CaZnO2 [P-4m2], +1.5% biaxial strain in the (001) plane; rigid-ion Morse (force field) (remark: doubtful: it relaxed to a cell whose proportions differ from the given one's by over 8%; without LO-TO splitting); highest zone-center phonon 570 cm-1
CdI2-type SnSe<sub>2</sub>; PBE+D3(BJ) (remark: without LO-TO splitting); highest zone-center phonon 240 cm-1